{"compound": "TmN₃O₉(201)", "space_group": "P2₁/c", "system": "2 O (out of 5 O) termination above O (out of TmNO₂), NO (out of N₂O), N (out of N₂O), Tm (out of TmNO₂), 2 O (out of 5 O), O, 3 O (out of 5 O), NO₂ (out of TmNO₂), NO (out of N₂O), N (out of N₂O), TmNO (out of TmNO₂), 3 O (out of 5 O) and O, from the bulk band edges", "method": "r2SCAN+rVV10", "remark": "4f levels left out", "valence band maximum below the vacuum level [eV]": 8.03}
{"compound": "Ba3Al(BO3)3", "space_group": "R-3", "system": "Si on Al's site, site 3b at 0 0 0.5", "method": "r2SCAN with HSE06 band edges", "number of singly occupied orbitals in the +1 charge state": 0.00, "number of singly occupied orbitals in the 0 charge state": 1, "number of singly occupied orbitals in the -1 charge state": 0.00}
{"compound": "SnMgCu₂Te₄", "space_group": "I4̄", "system": "tin-on-magnesium antisite defect, in the growth environment that most promotes this defect", "method": "r2SCAN+rVV10 with HSE06 band edges", "remark": "further charges may be stable", "energy of formation for net charge +2 with the electron chemical potential at the VBM [eV]": 0.07, "energy of formation for net charge +1 with the electron chemical potential at the VBM [eV]": 0.41, "energy of formation for net charge 0 with the electron chemical potential at the VBM [eV]": 1.08}
{"compound": "Al₇Au₃Ca(0001)", "space_group": "R3̄c", "system": "3 Al termination above Au₃Al", "method": "r2SCAN meta-GGA", "work function φ [eV]": 4.20}
{"compound": "WZn₂O₄", "space_group": "C2/c", "system": "aluminum-on-zinc substitution, in the growth environment that most promotes this defect", "method": "r2SCAN with HSE06 band edges", "energy of formation for net charge +1 with the electron chemical potential at the VBM [eV]": 1.14, "energy of formation for net charge 0 with the electron chemical potential at the VBM [eV]": 2.42}
{"compound": "ZrS₂", "space_group": "P6₃/mmc", "method": "r2SCAN+rVV10", "exfoliation energy normalised by in-plane area [meV/Å²]": 11.3, "E_exfoliation [meV atom⁻¹]": 44, "exfoliation energy from a more stable stacking [meV/Å²]": 16.8, "ionization potential of the 2D sheet [eV]": 6.79}
{"compound": "TiYGe(101)", "space_group": "I4/mmm", "system": "Ge termination above Ti", "method": "r2SCAN meta-GGA", "work function φ [eV]": 4.58}
{"compound": "Mg₀.₇₅Zn₀.₂₅Al₂O₄", "space_group": "Fd3̄m", "system": "configurationally random alloy", "method": "r2SCAN meta-GGA", "mean separation between nearest-neighbor zinc and oxygen atoms [Å]": 1.95, "mean separation between nearest-neighbor magnesium and oxygen atoms [Å]": 1.94}
{"compound": "ZnSe₂O₅", "space_group": "Pbcn", "system": "chlorine-on-oxygen substitution, 4c site (0, 0.43, 0.25), in equilibrium with the host's decomposition products", "method": "r2SCAN with HSE06 band edges", "remark": "further charges may be stable", "defect formation enthalpy with the Fermi energy at midgap [eV]": 2.42}
{"compound": "triclinic RuP₄", "system": "phosphorus vacancy, 2i site at (0.27, 0.43, 0.45)", "method": "r2SCAN with HSE06 band edges", "remark": "further charges may be stable", "zero-phonon line (ZPL) for hole capture at q = -1 [eV]": 1.12, "relaxation energy for hole capture in charge state -1 [eV]": 0.12, "mean phonon energy of the q → q + 1 hole-capture transition with q = -1 [meV]": 31, "S (Huang–Rhys, lower bound) for h⁺ capture at q = -1": 3.7, "classical energy barrier for hole capture by multiphonon emission at charge -1 [eV]": 2.18, "PL band maximum ħω_max for radiative capture of a VBM hole in charge state -1 [eV]": 1.00}
{"compound": "Na5Nd4Si4O16F", "space_group": "I-4", "system": "O vacancy, site 8g at 0.05 0.18 0.22, in the growth that favours it most", "method": "r2SCAN with HSE06 band edges", "remark": "further charges may be stable", "energy of formation for net charge +2 with the electron chemical potential at the VBM [eV]": -6.28, "energy of formation for net charge +1 with the electron chemical potential at the VBM [eV]": -2.14, "energy of formation for net charge 0 with the electron chemical potential at the VBM [eV]": 1.03}
{"compound": "ordered In₂Se₂.₅S₀.₅(100)", "space_group": "C2/m", "system": "InSe termination above Se", "method": "r2SCAN+rVV10", "shift of the outer Se atoms toward the vacuum, relative to the slab midplane [Å]": 0.06, "shift of the outer In atoms toward the vacuum, relative to the slab midplane [Å]": -0.25}
{"compound": "BiSbTe₃", "space_group": "P2/m", "system": "electron self-trapping", "method": "r2SCAN+rVV10", "remark": "no self-trapped carrier was found", "self-trapping energy E_ST [eV]": 0.00}
{"compound": "NiIr2", "space_group": "Immm", "system": "(110) surface, ending in NiIr2 over NiIr2", "method": "r2SCAN meta-GGA", "shift of the outer Ni atoms toward the vacuum, relative to the slab midplane [Å]": -0.02, "shift of the outer Ir atoms toward the vacuum, relative to the slab midplane [Å]": -0.05}
{"compound": "HoCuAl", "space_group": "P-62m", "system": "(10-10) surface, ending in Ho over Cu", "method": "r2SCAN meta-GGA", "surface formation energy [J m-2]": 1.59}
{"compound": "WCuBa₂O₆(101)", "space_group": "I4/mmm", "system": "half a layer of Cu termination above BaO₂, from the bulk band edges", "method": "r2SCAN meta-GGA", "valence band maximum below the vacuum level [eV]": 4.58}